## TiC in No. 225, migration of the osmium interstitial
PBEsol on r²SCAN geometries results
remark: not checked against measurements
migration barrier in all three dimensions: 1.58 eV
highest saddle-point energy along the Os diffusion path relative to bulk Os: 10.25 eV

## amorphous SiO₂ with a free OH surface concentration of 1.4 × 10¹⁴ cm⁻², one impact of a neutral 25 eV Xe atom, impacting along the normal, with in-plane distances of 0.34 Å from O (0.6 Å below the surface top) and 1.46 Å from Si (1.2 Å below the surface top), at 0 K
r²SCAN molecular dynamics results
remark: one trajectory, not a mean; a learned potential made the glass
max. Xe depth relative to the highest host atom (positive below, negative above): 3.38 Å
minimum projectile–H distance along the trajectory: 3.11 Å
minimum projectile–O distance along the trajectory: 2.11 Å
minimum projectile–Si distance along the trajectory: 2.15 Å

## amorphous In-Ga oxide (In:Ga = 1:1), O atom (of a hydroxyl; neighbours Ga at 1.94 Å (which has 4 O), In at 2.28 Å (6 O), In at 2.40 Å (4 O); H at 1.004 Å; 1.0 Å from the defect) at interstitial H (charge -1; as a hydroxyl; nearest metals Ga at 2.3 Å, Ga at 2.6 Å, In at 2.6 Å, Ga at 2.6 Å and In at 2.7 Å)
HSE06 ΔSCF on r²SCAN geometries results
remark: a learned potential made the glass; metals trap two of the electrons, and in HSE06 such forms are almost never as stable as charge +1; includes a lasting rearrangement of the glass; without the cell's charged background, about 0.2 eV higher per unit of positive charge
O 1s chemical shift in binding energy, referenced to the average of all O sites in the defect-free film: 1.50 eV

## diamond-cubic Ge, gallium–nitrogen complex (Ga_Ge–N_Ge), at the measured lattice, charge -1, spin 1/2, about C3v symmetry, nucleus: Ge with 4 Ge at 2.45 to 2.47 Å, 6.36 Å from the atom with the most spin, mean of 6 alike
PBEsol on HSE06 geometries results
remark: the cell is far too small for this state; sensitive to the k-mesh
Voronoi spin population of the atom: 0.011 electrons

## ordered In₀.₂₅Al₀.₇₅P in No. 215, sodium-on-indium substitution, ordered phase of the alloy
DD-RSH-CAM results
nearest-neighbour Na–P distance, charge state +1: 2.69 Å
displacement of Na from the lattice site in charge state +1: 0.08 Å
nearest-neighbour Na–P distance, charge state 0: 2.61 Å
displacement of Na from the lattice site in charge state 0: 0.21 Å
nearest-neighbour Na–P distance, charge state -1: 2.59 Å
displacement of Na from the lattice site in charge state -1: 0.17 Å

## a free-standing (001) film of 3 cation layers cut from polar orthorhombic (Pca21) ZrO2, polar axis c, with 2 H2O taken up on each face and 1 × (H⁺ taken off on the positive face and H⁺ added on the negative face) per 27 Å² cell
PBEsol on r²SCAN+rVV10 geometries results
remark: not checked against measurements; the bare film is only metastable
E_ads(H₂O) per cell vs. the bare slab (negative = favourable): -7.846 eV

## vacuum-separated Hf₀.₅Zr₀.₅O₂ (100) slab containing 6 cation planes and constructed from the nonpolar orthorhombic structure (space group Pbcn), orientation referred to a 4.9 Å × 5.7 Å × 5.2 Å cell, cation planes alternately Hf and Zr, 1 surface O per 30 Å² on each face replaced with 2 F apiece
one-shot HSE06 on r²SCAN+rVV10 orbitals and geometries results
remark: not checked against measurements; the k-mesh can miss a band edge
electron affinity from the bulk CBM, averaged over both surfaces: 3.04 eV

## SiO2 on Si0.75Ge0.25(110) strained to Si, interstitial H (charge -1; 0.1 Å into the Si0.75Ge0.25 from the interface; nearest its centre are H at 0.0 Å, Si at 1.5 Å and O at 2.3 Å) in a stack
PBEsol on HSE06 geometries results
remark: atoms' shifts narrowly missed their lab check; one small model of the interface
defect-induced initial-state Si 2p core-level shift for one atom 3.2 Å from the defect center: -0.40 eV
defect-induced initial-state O 1s core-level shift for one atom 3.2 Å from the defect center: -0.25 eV
defect-induced initial-state O 1s core-level shift for one atom 3.3 Å from the defect center: -0.23 eV
initial-state ΔBE(Si 2p) due to the defect (single atom, lower ΔBE of 2 site types 3.4 Å from defect center): -0.62 eV
defect-induced chemical shift of the silicon 2p binding energy (initial state, one atom, higher-valued of 2 environments at 3.4 Å from the defect centre): -0.21 eV
defect-induced initial-state O 1s core-level shift for one atom 3.6 Å from the defect center: -0.33 eV